DFT results

1. Ru(cyclo[C(CHCH3)CHCHCHCH]) adsorbed on Ru/Si-terminated CsCl-type RuSi(110): r2SCAN+rVV10//rev-vdW-DF2 (remark: the same calculation in rev-vdW-DF2 missed its lab check) E_form (ref. Ru(s), CH₄(g), H₂(g)) 7.77 eV
2. single Mo atom adsorbed on the Ru(0001) surface at 1/4 ML C coverage: r2SCAN+rVV10 (remark: not checked against measurements; the added element's arrangement is assumed) surface migration energy by the hopping mechanism, easiest direction 0.570 eV
3. Si(110), with one H on each top Si atom, after replacing 0.8 H per nm² by Cl, reaction H(surface) + 1/2 Cl2(g) → Cl(surface) + 1/2 H2(g), 1.25 nm² cell: rev-vdW-DF2//r2SCAN+rVV10 (remark: r2SCAN+rVV10 missed its lab check on metals) integral reaction energy at this coverage, averaged from zero coverage -1.70 eV
4. H_i in amorphous InGaZnO₄ generated with a cooling rate of 270 K/ps, charge 0, with H bonded to Zn at 1.79 Å, and 2.00 Å from the nearest O: r²SCAN (remark: a learned potential made the glass) q_Bader(H) -0.10 e
5. CNH on Co/Si-terminated CoSi(100): rev-vdW-DF2 (remark: this method missed its lab check) ΔE_f (vs. CH₄(g), NH₃(g), H₂(g)) 1.68 eV
6. bare GaN(10-10) surface, surface Ga atom (bonded to 3 N, and to N of the adsorbate; 0.1 Å above the adsorbate-free surface's top heavy atom) beside the adsorbed product of the step SiMe3(NMe2) → SiMe3* + NMe2*, coverage 1.01 per nm²: r2SCAN ΔSCF on r2SCAN+rVV10 geometries (remark: its lab check passed, but had no case like this; its calibration, in a metal, may not carry over; the product may have lower forms) Ga 2p3/2 XPS peak position on a binding-energy scale zeroed at the adsorbate-free surface's vacuum level and calibrated with one measured line 1121.74 eV
7. gas-phase reaction [AlHCl2]2 → 2 AlHCl2: a collision-limit estimate on ωB97M(2)//PBE0-D3(BJ) (remark: not checked against measurements) upper limit of log10 k∞ (k∞ in s⁻¹) at 200 °C 5.2, upper limit of log10 k∞ (k∞ in s⁻¹) at 300 °C 7.5, upper limit of log10 k∞ (k∞ in s⁻¹) at 400 °C 9.1
8. Mo₃Al (Pm-3n), off-center H_Al: r²SCAN (remark: not checked against measurements) formation energy above that of the most favorable H site, at the Mo-rich extreme where the formation energy of a native defect falls to zero 1.18 eV, formation energy above that of the most favorable H site, at the Al-rich extreme where the formation energy of a native defect falls to zero 3.25 eV, formation energy above that of the most favorable H site, for chemical potentials at the middle of their allowed range 2.22 eV
9. freestanding (001)-oriented monoclinic Hf₀.₅Zr₀.₅O₂ (P21/c) thin film with a thickness of 8 cation layers, Hf and Zr in alternate planes, with 2 H2O taken up on each face per 27 Å² cell: r2SCAN+rVV10 (remark: not checked against measurements) surface stress f along the 5.11 Å cell axis (f > 0 for tension) 0.05 N/m, diagonal component of the surface stress tensor perpendicular to the 5.11 Å lattice vector (tension taken as positive) 1.29 N/m, surface shear stress magnitude along the 5.11 Å cell vector 0.58 N/m
10. monoclinic hafnium dioxide, F interstitial paired with the H interstitial, net spin 1 μB at charge +1 and 0 μB at charge 0: r²SCAN (remark: the host also self-traps holes; such energies were too low in their lab check) E_abs for hole photoemission to the valence band from q = +1 (vertical) 1.84 eV
11. Ir(C₂H₄)* dissociation into Ir* and C₂H₄* on I-precovered Ir(111) (3.9 I/nm²), 1.03 nm² cell: optB88-vdW//rev-vdW-DF2 (remark: the same calculation in rev-vdW-DF2 missed its lab check on clean surfaces' barriers; the clean surface was searched harder than the layer; DFT didn't follow the whole path) transition-state energy relative to that on the clean surface, both referenced to the gas phase 0.11 eV
12. a-Si₃N₄ with 4.3 NH₂/nm² and 4.3 NH/nm², C atom (in CO; bonded to O, and to N and Si of the surface) of reacted CO (inserted into a surface Si-N bond), coverage 0.86 per nm²: PBEsol ΔSCF on r2SCAN+rVV10 geometries (remark: not checked against measurements; one small patch, and a learned potential made the glass; the surface is metastable, as it has a lower form; other products may be lower; less sure, as electrons probably drifted into a level that the hole pulls down) C 1s binding energy minus that of C bonded to O in gaseous CO -5.87 eV
13. Re on Ta's site in amorphous Ru50Ta50, mean over sites: RPBE on r2SCAN geometries (remark: the same calculation in r2SCAN missed its lab check; a learned potential made the glass; only 1 site gave a value; sites were chosen for an easy hop of the host's atom) vacancy-assisted diffusion activation energy measured from the Ta self-diffusion value (difference of migration barriers, less the binding to the vacancy) 0.17 eV
14. Ir(CH₂CHCH₂)(CH₂CCH₂)* → Ir(CH₂CHCH₂)* + CH₂CCH₂* on Si-terminated IrSi(011) (b < a < c): optB88-vdW//rev-vdW-DF2 (remark: the same calculation in rev-vdW-DF2 missed its lab check) intrinsic activation energy of the surface step, from the adsorbed reactant 0.81 eV
15. adlayer of Cp on Hf/N-terminated HfN(100), 1.03 nm² cell: rev-vdW-DF2 (remark: not checked against measurements; the program warned about an electronic state) E_form per adsorbate (mean, 2.9 nm⁻², reference states CH₄(g), H₂(g)) 4.28 eV, E_form per adsorbate (mean, 3.9 nm⁻², reference states CH₄(g), H₂(g)) 4.45 eV
16. Si vacancy with added 3 H near the interface of HfO2/SiO2 on Si0.75Ge0.25(001) strained to Si, 3.1 Å into the Si0.75Ge0.25 from interface 1, the upper (001) face of Si0.75Ge0.25 against SiO2: HSE06 (remark: one site in one model; the defect moves or rebonds away from this site; an unsure charge correction; not checked against measurements) binding energy (positive if bound) relative to 3 free H atoms (Fermi level at the VBM of Si0.75Ge0.25) 7.14 eV, binding energy (positive if bound) relative to 3 free H atoms (Fermi level at mid-gap of Si0.75Ge0.25) 5.27 eV, binding energy (positive if bound) relative to 3 free H atoms (Fermi level at the CBM of Si0.75Ge0.25) 3.70 eV
17. step H₂* + F* → HF* + H* on Mo(110) with a preadsorbed F coverage of 10.7 nm⁻², 1.12 nm² cell: harmonic transition-state theory on rev-vdW-DF2 (remark: this method missed its lab check on clean surfaces' barriers; an adsorbed state may be short-lived; the layer rearranges into a higher form than its reference, and a lower one may exist; the layer has a lower arrangement that the search missed) log10(k_f/s⁻¹) at 200 °C, per site at unit coverages 2.4, log10(k_f/s⁻¹) at 300 °C, per site at unit coverages 4.3, log10(k_f/s⁻¹) at 400 °C, per site at unit coverages 5.5
18. bare TiN(100) surface, reaction [C4H9O3P]H* + RuO4 → [C4H9O3P]ORuO2(OH)* at a full inhibitor layer of butylphosphonic acid (bound by BuPO3H2 → PC4H10O3* + ½ H2; 5.6 per nm²), 1.78 nm² cell: optB88-vdW//r2SCAN+rVV10 (remark: not checked against measurements; an unconfirmed saddle; its electronic state is in doubt) apparent barrier (transition state vs. separated reactants) 0.63 eV
19. polar Pca2₁ phase of Hf₀.₅Zr₀.₅O₂ with 6.25 cat.% Sc and compensating vacancies on 1.56% of O sites, (111) film at -3% biaxial strain, one quasi-random Hf15Zr15Sc2O63 cell, uniform polarization reversal with oxygen crossing the cation planes, through Pbcm: r2SCAN+rVV10 (remark: not checked against measurements) polarization reversal barrier 126.9 meV per formula unit, ΔE(reversed − initial), same dopant site occupancy 11.1 meV per formula unit, P_s = ΔP/2 along the c axis 70.1 μC cm⁻², P_s along the film normal 42.2 μC cm⁻²
20. alpha-quartz SiO2 (P3221), Nb on Si's site: HSE06 (remark: less sure for a partly filled d or f shell; the carriers may be the host's own; the host's gap may be too narrow; this method missed its lab check) (0/−2) thermodynamic transition level above the valence band edge 6.83 eV, (0/−2) thermodynamic transition level below the conduction band edge 0.99 eV
21. molybdenite (molybdenum(IV) sulfide) (P6₃/mmc), S-site N, 2H polytype, at the measured lattice, charge 0, C3v symmetry, local vibrational mode: the 2nd highest of 3, 2-fold degenerate: PBEsol mode frequency (harmonic) 559 cm^-1
22. a 2-atom W cluster on bare Ge(100), with buckled dimers (p(2×2)), lowest form found, including any reaction with the surface: PBEsol (remark: the same calculation in r2SCAN+rVV10 missed its lab check; may include a change of the surface itself; an atom lies within the surface; it reacts with the surface, and a lower structure may well be missing) cluster binding energy per atom vs. separated adatoms on the surface (positive = bound) 0.27 eV, formation energy per atom with respect to bulk metal 2.33 eV, E_b/n relative to isolated gas-phase atoms (positive = bound) 6.81 eV
23. zirconium monobromide (ZrBr) (R-3m): RPBE//rev-vdW-DF2 (remark: not checked against measurements; its phonons are doubtful) heat of formation at 298 K from solid zirconium and Br₂ gas at 1 bar, with harmonic phonons -0.949 eV atom⁻¹
24. electron attachment to an isolated VO(NH₂) molecule with dissociation into neutral VO and the NH₂⁻ anion: CCSD(T)//ωB97X-D3(BJ) (remark: not checked against measurements; some of this molecule's thresholds have a large triples correction) thermodynamic energy threshold E_thr at 0 K 2.68 eV
25. NH₂NH adsorbate on Rh(111): rev-vdW-DF2 (remark: this method missed its lab check) E_form using NH₃ gas and H₂ gas as references 0.45 eV
26. the reaction NO* → N* + O* on Si-terminated C49-TiSi2(021) (axes a < c < b): harmonic transition-state theory on optB88-vdW//rev-vdW-DF2 (remark: the same calculation in rev-vdW-DF2 missed its lab check on barriers; the surface itself rearranges) decadic logarithm of the forward rate coefficient in s⁻¹ at 200 °C 13.0, decadic logarithm of the forward rate coefficient in s⁻¹ at 300 °C 13.0, decadic logarithm of the forward rate coefficient in s⁻¹ at 400 °C 13.1, base-10 logarithm of the per-site reverse rate constant in s⁻¹ at 300 °C and unit coverages -16.6
27. bare CoSi2(111), ending in a Si-Co-Si trilayer, O atom (bonded to 2 Si of the surface; one of 2 alike) of reacted O2 (split into 2 × O (on Si)), coverage 0.91 per nm²: RPBE ΔSCF on r2SCAN+rVV10 geometries (remark: its lab check passed, but had no case like this; other products may be lower) O 1s binding energy (referenced to the Fermi level, calibrated to one measured line) 530.18 eV
28. amorphous Ga₂O₃ (a-Ga₂O₃), O atom (bonded to 3 Ga; 2.46 Å from the defect) at interstitial H (charge -1; as H on metal; nearest metals Ga at 1.5 Å, Ga at 2.3 Å, Ga at 3.0 Å, Ga at 3.4 Å and Ga at 3.5 Å): LAK on r2SCAN geometries (remark: such values missed their lab check; a learned potential made the glass; usually not the lowest form at this charge; includes a lasting rearrangement of the glass) ¹⁷O quadrupolar coupling constant C_Q 4.53 MHz
29. dissociation of Si(CH₃)(OC(CF₃)(CHC(CF₃)(O)))* into SiOC(CF₃)(CHC(CF₃)(O))* and CH₃* on the Cu(111) surface: rev-vdW-DF2 (remark: not checked against measurements) reaction energy relative to isolated adsorbed species, without coadsorbate interactions 1.26 eV
30. 1T-cobalt ditelluride, r2SCAN structure: LAK + Boltzmann transport with a constant relaxation time (remark: the same calculation in r2SCAN missed its lab check on Hall coefficients for a constant mean free path; without dispersion, so weakly bound layers or chains may lie too far apart; so anisotropic that a polycrystal's value can lie far from the mean) 295 K ordinary Hall coeff. (low field, B along a, − for electrons, + for holes) 2.65 ×10⁻¹⁰ m³/C, ordinary part of the weak-field Hall coefficient at 295 K for H//c (R_H < 0 if electron-like) 3.32 ×10⁻¹⁰ m³/C, direction-averaged ordinary low-field Hall coefficient R_H at 295 K (negative for electrons) 2.87 ×10⁻¹⁰ m³/C
31. ScRhSi (Pnma), r2SCAN structure, axes b < a < c: LAK + Boltzmann transport with a constant mean free path (remark: the same calculation in r2SCAN missed its lab check; the mean Hall coefficient's sign depends on the scattering that is assumed) 295 K ordinary Hall coeff. (low field, B along a, − for electrons, + for holes) 2.27 ×10⁻¹⁰ m³/C, low-field Hall coefficient R_0 for H ∥ b at T = 295 K 1.38 ×10⁻¹⁰ m³/C, ordinary part of the weak-field Hall coefficient at 295 K for H//c (R_H < 0 if electron-like) -6.23 ×10⁻¹⁰ m³/C, direction-averaged ordinary low-field Hall coefficient R_H at 295 K (negative for electrons) -0.859 ×10⁻¹⁰ m³/C
32. acid hydrolysis of the Si–N bond in the silicon nitride cluster model Si(NH₂)₂(OH)-NHSiH₃ by H₃O⁺ in aqueous solution, 3 further explicit waters, etchant at 1 mol/L, associative path: PBE0-D3(BJ)/SMD//B3LYP-D4 (remark: this method missed its lab check) Gibbs free energy of association of the separated reactants into the reactant complex at 25 °C -25.8 kJ mol⁻¹, ΔG‡(TS1) vs. separated reactants (Si–O formation, 25 °C) 1.4 kJ mol⁻¹, ΔG(INT1, adduct) at 25 °C relative to separated reactants -19.7 kJ mol⁻¹, Gibbs free energy of TS2 (3 H transfers) relative to the separated reactants at 25 °C -8.2 kJ mol⁻¹, relative free energy at 25 °C of the adduct formed as the second intermediate, with the sum of the isolated reactants set to zero -66.5 kJ mol⁻¹, ΔG(isolated reactants → TS3) at 25 °C with the Si-O bond forming in TS3 -13.9 kJ mol⁻¹